{"formula": "O diffusion along the Σ3 (110) twist grain boundary in bcc Mo", "xc": "RPBE", "remark": "the same calculation in r2SCAN missed its lab check; the saddle lies below the minimum in this method, so it's no true barrier", "minimum activation energy over directions, referenced to bulk diffusion [eV]": 0.90, "lowest grain-boundary diffusion activation energy relative to bulk, including the segregation energy [eV]": -0.47}
{"formula": "Mo self-diffusion along the coincidence interface of Mo(110) with Ta-terminated WC-type TaN(0001)", "case": "matched at 15:14 surface cells, rotated by 0.4°, TaN strained by 1.4% and -0.7%", "xc": "DFT (r2SCAN)", "remark": "this method missed its lab check; an idealized interface; metastable, as the host can rebuild around the defect", "minimum activation energy over directions, referenced to bulk diffusion [eV]": -0.40}
{"formula": "Ag grain boundary diffusion along the Σ9 (221)[1-10] symmetric tilt boundary in fcc Au", "xc": "DFT (r2SCAN)", "remark": "this method missed its lab check; may depend on the cell's width", "minimum activation energy over directions, referenced to bulk diffusion [eV]": -0.16, "lowest grain-boundary diffusion activation energy relative to bulk, including the segregation energy [eV]": -0.19}
{"formula": "Al self-diffusion along the Σ11 (332)[1-10] symmetric tilt grain boundary in fcc Al", "xc": "DFT (r2SCAN)", "remark": "this method missed its lab check; may depend on the cell's width", "minimum activation energy over directions, referenced to bulk diffusion [eV]": -0.59}